Calculated properties

When the first transition state in the aqueous cleavage of the Si-N bond of Si(NH2)2F-N(SiH3)2 (a cluster model of silicon nitride) by water (helped by NH3) (3 further explicit waters, etchant at 1 mol/L, associative path; at this point: Si-O forms) is calculated with ωB97M-V/SMD//B3LYP-D4, the Wiberg bond index of the Si–N bond to the leaving group is 0.75, the IAO charge on the central Si atom is 1.83 e, the partial charge on the leaving nitrogen from intrinsic atomic orbital analysis is -1.33 e and the Wiberg index of the developing Si···O bond is 0.08.
When the second intermediate minimum on the reaction profile for Si–N scission by H2F3⁻ in the water-solvated silicon nitride model cluster Si(NH2)3-NH2 (3 further explicit waters, etchant at 1 mol/L, associative path; at this point: adduct) is calculated with ωB97M-V/SMD//B3LYP-D4, the Wiberg bond index of the Si–N bond to the leaving group is 0.73, the IAO charge on the central Si atom is 1.77 e, the partial charge on the leaving nitrogen from intrinsic atomic orbital analysis is -1.01 e and the Wiberg index of the Si–F bond just formed is 0.48.
We ran ωB97M-V/SMD//B3LYP-D4 on the fourth intermediate in the aqueous cleavage of the Si-N bond of Si(NH2)2(OH)-NHSiH3 (a cluster model of silicon nitride) by acid hydrolysis with H3O⁺ (2 further explicit waters, etchant at 1 mol/L, associative path; at this point: adduct) and found that its Wiberg bond index of the Si–N bond to the leaving group is 0.42, its IAO charge on the central Si atom is 1.78 e and its partial charge on the leaving nitrogen from intrinsic atomic orbital analysis is -0.92 e.
When the first transition state for cleavage of the Si-N bond in the silicon nitride cluster model Si(OH)2F-NHSiH3 by aqueous H2F3⁻ (3 further explicit waters, etchant at 1 mol/L, associative path; at this point: Si-F forms and H transfer) is calculated with ωB97M-V/SMD//B3LYP-D4, the Wiberg bond index of the Si–N bond to the leaving group is 0.67, the IAO charge on the central Si atom is 1.92 e, the partial charge on the leaving nitrogen from intrinsic atomic orbital analysis is -1.13 e and the Wiberg index of the developing Si···F bond is 0.17.
When the third intermediate in the aqueous cleavage of the Si-N bond of Si(NH2)2(OH)-NHSiH3 (a cluster model of silicon nitride) by acid hydrolysis with H3O⁺ (4 further explicit waters, etchant at 1 mol/L, associative path; at this point: adduct) is calculated with ωB97M-V/SMD//B3LYP-D4, the Wiberg bond index of the Si–N bond to the leaving group is 0.74, the IAO charge on the central Si atom is 1.79 e and the partial charge on the leaving nitrogen from intrinsic atomic orbital analysis is -1.18 e.
When the second transition state in the aqueous cleavage of the Si-N bond of Si(OPO(OH)2)(OH)2-NHSiH3 (a cluster model of nitride in phosphoric acid) by F⁻ with NH4⁺ (3 further explicit waters, etchant at 1 mol/L, its parts already together, associative path; at this point: Si-N breaks) is calculated with ωB97M-V/SMD//B3LYP-D4, the Wiberg bond index of the Si–N bond to the leaving group is 0.07, the IAO charge on the central Si atom is 1.98 e and the partial charge on the leaving nitrogen from intrinsic atomic orbital analysis is -1.01 e.
When the earliest intermediate in H3O⁺-mediated aqueous hydrolysis of the Si-N linkage of the silicon nitride cluster model SiF3-NHSiH3 (4 further explicit waters, etchant at 1 mol/L, associative path; at this point: adduct) is calculated with ωB97M-V/SMD//B3LYP-D4, the Wiberg bond index of the Si–N bond to the leaving group is 0.73, the IAO charge on the central Si atom is 1.99 e, the partial charge on the leaving nitrogen from intrinsic atomic orbital analysis is -1.18 e and the Wiberg index of the Si–O bond just formed is 0.53.
We ran ωB97M-V/SMD//B3LYP-D4 on the third TS in the Si-N bond-breaking reaction between H2F3⁻(aq) and the SiCN model cluster Si(CH3)(NH2)2-NHSiH3 (3 further explicit waters, etchant at 1 mol/L, associative path; at this point: Si-F forms) and found that its Wiberg bond index of the Si–N bond to the leaving group is 0.70, its IAO charge on the central Si atom is 1.71 e, its partial charge on the leaving nitrogen from intrinsic atomic orbital analysis is -1.18 e and its Wiberg index of the developing Si···F bond is 0.12.
We ran ωB97M-V/SMD//B3LYP-D4 on the second transition state in the aqueous cleavage of the Si-N bond of Si(NH2)(OH)2-NHSiH3 (a cluster model of silicon nitride) by HF2⁻ with NH4⁺ (3 further explicit waters, etchant at 1 mol/L, its parts already together, associative path; at this point: H transfer) and found that its Wiberg bond index of the Si–N bond to the leaving group is 0.54, its IAO charge on the central Si atom is 1.87 e and its partial charge on the leaving nitrogen from intrinsic atomic orbital analysis is -1.04 e.